DFT results

## Tb4CoCd (space group F-43m)
r2SCAN results
plasma energy ħω_p: 1.82 eV
root mean square (RMS) electron velocity on the Fermi surface: 2.20 ×10⁵ m/s
ρ0 × λ: 34.7 ×10⁻¹⁶ Ω m²